With unimolecular rate theory on r²SCAN-D4//PBE0-D3(BJ), we obtain for gaseous Pt(CH3)3Cp (10 Pa in 100 Pa N₂) (remark: the same calculation in ωB97M-V missed its lab check on main-group rates; faster routes may be missing) an upper-limit log10 k_tot (k_tot in s⁻¹), single-step unimolecular dissociation, all channels, 300 °C of 0.5.

Calculations on gaseous Al(CH3)I2 (10 Pa in 100 Pa of N2) with unimolecular rate theory on ωB97M-V//PBE0-D3(BJ) (remark: this method missed its lab check on main-group rates) yield an upper-limit log10 k_tot (k_tot in s⁻¹), single-step unimolecular dissociation, all channels, 100 °C of -29.8.

With unimolecular rate theory on ωB97M(2)//PBE0-D3(BJ), we obtain for gaseous HfI3 (10 Pa in 100 Pa of N2) (remark: the same calculation in ωB97M-V missed its lab check on main-group rates) an upper-limit log10 k_tot (k_tot in s⁻¹), single-step unimolecular dissociation, all channels, 100 °C of -35.1, an upper-limit log10 k_tot (k_tot in s⁻¹), single-step unimolecular dissociation, all channels, 200 °C of -25.0, an upper-limit log10 k_tot (k_tot in s⁻¹), single-step unimolecular dissociation, all channels, 300 °C of -18.6 and an upper-limit log10 k_tot (k_tot in s⁻¹), single-step unimolecular dissociation, all channels, 400 °C of -14.1.